Calculated properties

SrCaCrNbO6 (space group Pc, No. 7) by r2SCAN -> ρ_calc 5.16 g/cm^3, decomposition energy (negative if stable) 14 meV atom⁻¹, atomisation energy per atom 6.15 eV/atom
HfW2O8 (space group C2/c, No. 15) by DD-r2SCANH with spin-orbit coupling -> theoretical band gap Eg 5.89 eV
Pd5B2 (space group C2/c, No. 15), (1 1 -1) face by RPBE -> E_vac − EF 4.67 eV
beta′-Mg9Si5, Cu_i defect by a hydrogen-like model (on r2SCAN's band mass) (remark: a hydrogen-like estimate) -> donor ionization energy 0.00 eV, ionization energy of the deepest defect level, measured from the nearer band edge 0.00 eV
SrB4Se7 (space group Pmn21), (011) surface by r2SCAN (remark: may be polar) -> surface energy σ 0.46 J/m2
chalcopyrite CuGaSe2 (space group I-42d) by r2SCAN+rVV10 -> ρ_calc 5.61 g/cm^3, decomposition energy (negative if stable) -40 meV atom⁻¹, atomisation energy per atom 3.69 eV/atom [expt.: density 5.56 g/cm³ (chalcopyrite), cohesive energy 3.456 eV per atom (heat of atomization)]
NaSr7Sn8F48 (space group Fm-3m) by r2SCAN0 (remark: the magnetic order is undecided) -> largest atomic magnetic moment 0.12 μB, magnetization 0.01 T
HfMoAl (space group Amm2, No. 38) by r2SCAN -> shear modulus of elasticity 71 GPa, Young's modulus 186 GPa
La2O2(SO4) (space group C2/c, No. 15) by r2SCAN+rVV10 -> average volume per atom 13.6 Å³ per atom
HoCrO3 (space group Pnma), ion: O, by: vacancy, directions: 3 by a search for hops corrected in HSE06 (with a learned potential, which alone relaxed some or all structures) (remark: here with no correction for the supercell's size) -> O vacancy migration barrier for 3D diffusion (HSE06) 1.16 eV
Sr2Pd3 (space group Cmce) by r2SCAN -> ρ_calc 7.02 g/cm^3, decomposition energy (negative if stable) -6 meV atom⁻¹, atomisation energy per atom 3.82 eV/atom, DOS at the Fermi level 0.22 per eV per atom
Tb2Ni2Sn (space group P4/mbm) by r2SCAN+rVV10 -> average volume per atom 19.4 Å³ per atom
Sr2IrNbO6 (space group P21/c, No. 14), nonmagnetic calculation by r2SCAN -> formation energy -2.62 eV/atom
Sn6SiO8 (space group P21, No. 4) by derived from HSE06, and from the study of self-trapping (r2SCAN, with the carrier's self-interaction removed), with any spin-orbit correction -> theoretical conduction band minimum relative to the small hole polaron level, with any spin-orbit correction to Eg 1.76 eV
Sr2PaO4 (space group Pbam, No. 55) by r2SCAN -> magnetic moment per atom 0.00 μB/atom
BiInTe (space group P-3m1), (01-13) surface by the study of adsorption in HSE06 (starting from r2SCAN+rVV10's structures) -> O adsorption energy (HSE06) 0.85 eV, S adsorption energy (HSE06) 0.04 eV, HSE06 adsorption energy of O relative to that of S 0.815 eV
Ag4Zn3Al2 (space group P-1, No. 2) by BEEF-vdW -> formation energy -0.02 eV/atom
ScTi2N (space group Cmmm) by r2SCAN -> shear modulus of elasticity 74 GPa, Young's modulus 187 GPa
HfCoAl2 (space group Cmcm, No. 63) by r2SCAN -> current spin polarisation (positive for majority spin) 0.00 %, smallest unscreened plasma frequency for any polarisation direction 2.77 eV, max. eigenvalue of the ωp tensor 4.77 eV, resistivity–MFP product 15.6 10⁻¹⁶ Ω m², ρλ along the best axis 10.9 10⁻¹⁶ Ω m², highest ρλ among the transport axes 28.3 10⁻¹⁶ Ω m²
NiGe2 (space group Cmce, No. 64), (2 1 0) face, nonmagnetic calculation by RPBE -> surface energy σ 0.64 J/m2
HgIn4Te3 (space group P-43m, No. 215), V_In^0 defect by r2SCAN+rVV10 -> total magnetic moment difference (cell with one vacancy minus perfect cell) 0.00 μB
B-type Dy2O3, Au_i defect by r2SCAN -> E_bind (single Au interstitial) -5.65 eV
CsZn4P3 (space group P4/mmm, No. 123) by r2SCAN -> ρ_calc 4.72 g/cm^3, decomposition energy (negative if stable) -45 meV atom⁻¹, atomisation energy per atom 2.51 eV/atom
Sr2LuNbO6 (space group P21/c) by r2SCAN -> formation energy -3.40 eV/atom